{"compound": "ZnHg3Te4", "space_group": "P-43m", "method": "PBEsol+D3(BJ)", "remark": "doubtful: it includes the strain energy of another functional's geometry", "E_mix (ref. ZnTe and HgTe, both F-43m) [meV/atom]": 8.251}